Computed values

gas-phase oxidative addition Ir(EtCp)(CO) + H2O → IrH(EtCp)(OH)(CO) by transition-state theory with Eckart tunneling on PBE0-D3(BJ)//ωB97X-D3(BJ) (remark: the same calculation in ωB97M-V missed its lab check on rates; needs a change of spin, so may be far slower; another path, which needs no crossing of spins, may set the rate; overstated, as the saddle lies below the reactants; may be far slower at low pressure; strong spin-orbit coupling is left out) -> log10 of the rate constant in cm³ molecule⁻¹ s⁻¹ (100 °C, singlet path, high-pressure limit) -10.8, log10 of the rate constant in cm³ molecule⁻¹ s⁻¹ (200 °C, singlet path, high-pressure limit) -11.5, log10 of the rate constant in cm³ molecule⁻¹ s⁻¹ (300 °C, singlet path, high-pressure limit) -12.0, log10 of the rate constant in cm³ molecule⁻¹ s⁻¹ (400 °C, singlet path, high-pressure limit) -12.3
corundum (Al2O3), (F_O + N_O) complex, charge +1, spin 1/2, about C1 symmetry, nucleus: O with 4 Al at 1.85 to 2.03 Å, 2.72 Å from the atom with the most spin by PBEsol on HSE06 geometries -> isotropic ¹⁷O hyperfine coupling a -10.0 MHz, axial ¹⁷O hyperfine coupling b (A∥ = a + 2b) -8.44 MHz, quadrupole coupling eQVzz/h of ¹⁷O 2.20 MHz, net spin on the atom (in its Voronoi cell) 0.051 electrons
subsurface interstitial P under the ferromagnetic Ni(100) surface, P in its lowest-energy position at 2.15–4.3 Å depth, 1.8 atoms nm⁻² by rev-vdW-DF2 -> vibrational frequency of P in the fixed host (lowest of three modes) 411 cm⁻¹, vibrational frequency of P in the fixed host (middle of three modes) 443 cm⁻¹, vibrational frequency of P in the fixed host (highest of three modes) 454 cm⁻¹
wurtzite Al0.75Sc0.25N co-doped with Zn (4.17% of cation sites) and Si (4.17% of cation sites), zero stress, single Al32Sc12Si2Zn2N48 SQS, homogeneous polarization switching via the nonpolar h-BN-like phase by HSE06 on r2SCAN+rVV10 geometries (remark: not checked against measurements) -> switching barrier 131.5 meV per formula unit
B4 ZnO, (Cu_Zn + Mg_Zn) complex, charge 0, spin 1/2, about C1 symmetry, nucleus: Mg with 4 O at 1.95 to 1.97 Å, part of the defect, 3.24 Å from the atom with the most spin by DD-PBE0 on HSE06 geometries (remark: the isotropic part lacks core polarization) -> isotropic ²⁵Mg hyperfine coupling a 0.23 MHz, axial ²⁵Mg hyperfine coupling b (A∥ = a + 2b) -0.13 MHz
a-TiSi2O6, one N2 molecule by PBE0-D3(BJ) on r2SCAN+rVV10 geometries (remark: not checked against measurements; a learned potential made the glass) -> solution energy at the lowest site (from the free gas, negative if bound, median over 5 cells) -0.28 eV
charge-compensated La-doped tetragonal ZrO2 (P42/nmc) with La on 6.25% of cation sites and vacancies on 1.56% of O sites, in-plane lattice fixed to the polar phase's (111) plane at +1% biaxial strain, most stable orientation of this phase, one Zr30La2O63 special quasirandom structure by HSE06 on r2SCAN+rVV10 geometries (remark: not checked against measurements) -> highest filled level relative to the polar Pca21 film's (aligned at the anions) -0.05 eV, lowest empty level relative to the polar Pca21 film's (aligned at the anions) 0.58 eV
missing O atom with S added, near the boundary of amorphous HfO2 on amorphous InGaZnO4, in the amorphous HfO2, 0.0 Å away from interface 1 by hybrid DFT (HSE06) (remark: one site in one model; the passivant doesn't stay bonded at the defect) -> net spin moment (charge state +5) 1 μB, length of the S atom's shortest bond, to O (charge state +5) 1.505 Å, intrinsic atomic orbital (IAO) charge of the S atom (charge state +5) 1.23 e, largest Hirshfeld spin of one atom, on S (charge state +5) 0.49 μB
the reaction Mo(C6H6)(CO)3* → Mo(C6H6)(CO)2* + CO* on Mo(110) precovered with 9.1 NH per nm², 1.75 nm² cell by r2SCAN+rVV10//rev-vdW-DF2 (remark: the same calculation in rev-vdW-DF2 missed its lab check on clean surfaces' barriers; the layer rearranges into a lower form than its reference; the barrier may be too high, as the path starts above the reactants' lowest state; counts from the reactant's rearranged layer; the top may be too high, as its layer is in a higher form than the reactant's) -> activation barrier from the adsorbed reactant 1.31 eV
P diffusion along the coincidence interface of Mo(110) with Ti-terminated TiN(111), matched at 14:13 surface cells, rotated by 0.8°, TiN strained by 0.2% and -2.7% by RPBE (remark: the same calculation in r2SCAN missed its lab check; an idealized interface) -> activation energy including any defect formation (along [-111]) 3.23 eV, activation energy including any defect formation (along [1-12]) 3.23 eV, activation energy in the easiest direction minus the bulk's -0.39 eV, activation energy in the easiest direction minus the bulk's, plus the segregation energy -1.20 eV
a-InGaZnO4 (cooling rate 3 K/ps), O atom (bonded to 2 Ga and 2 Zn; 3.27 Å from the defect) at an O vacancy with one H 2.1 Å away (charge -1; as H on metal; the missing O was bonded to 2 In, 1 Ga and 1 Zn; the metals nearest to the vacant site are In at 1.3 Å, In at 2.1 Å, Ga at 2.3 Å, Zn at 2.7 Å and Ga at 3.4 Å) by LAK on r2SCAN geometries (remark: such values missed their lab check; a learned potential made the glass; metals trap two of the electrons, and in HSE06 such forms are almost never as stable as charge +1) -> quadrupole coupling C_Q of ¹⁷O 2.52 MHz
bare InP(110), C atom (bonded to 3 H and C; one of 2 alike) of intact adsorbed acetylacetone (enol), coverage 0.68 per nm² by r2SCAN ΔSCF on r2SCAN+rVV10 geometries (remark: not checked against measurements) -> core-level C 1s binding-energy shift (relative to C bonded to 3 H and C in gaseous Hacac, a mean over 2 such atoms) -0.60 eV, initial-state part of the C 1s shift (relative to C bonded to 3 H and C in gaseous Hacac, a mean over 2 such atoms) 0.91 eV, final-state (screening) part of the C 1s shift (relative to C bonded to 3 H and C in gaseous Hacac, a mean over 2 such atoms) -1.51 eV
near-interface H interstitial at HfO2 on GaN(0001), 1.2 Å into the GaN from interface 1, the Ga face, (0001), of GaN against HfO2, bonded to 1 N at charge +1, bonded to 1 Ga + 1 Hf at charge -1 by HISS (remark: one site in one model; shallow levels aren't counted; its depth differs with its charge) -> stable charge with the Fermi level at the VBM of GaN 1 e, stable charge with the Fermi level at the CBM of GaN -1 e
GaAs(111)B-2×2 free of foreign adsorbates, reaction Zn(CH3)2(g) → ZnCH3* + CH3* (dissociative adsorption) at two atoms of one trimer (bare As and bare As), 1.66 nm² surface cell by RPBE//r2SCAN+rVV10 (remark: not checked against measurements) -> adsorption energy before reaction (negative if bound) 0.50 eV, reaction energy (from the separated reactants to the product) 0.13 eV
Cl/Si(100)-(2×1) with Cl-Si-Si-Cl dimers, etch step Cl2(g) → Cl (on a further Si) + Cl (on a further Si and its neighbour Si), with the surface's Si-Si parted (the first reaction of Cl2 near the C-Si dimer bond of (*Si)2(*SiCl)CCl; C in place of the reacting Si atom), 1.18 nm² surface cell by RPBE//r2SCAN+rVV10 (remark: not checked against measurements) -> adsorption energy before reaction (negative if bound) 0.09 eV, reaction energy (from the separated reactants to the product) 0.00 eV
wet-etch step in which aqueous F⁻ breaks the Si-Ge bond of the SiGe cluster model SiF3-Ge(SiH3)3, 3 additional explicit water molecules, 1 M etchant, associative mechanism by PBE0-D3(BJ)/SMD//B3LYP-D4 (remark: this method missed its lab check; no saddle was found, so a constrained structure stands in for it) -> Gibbs energy of the first transition state relative to the separated reactants (Si-F forms, 25 °C) 33.6 kJ/mol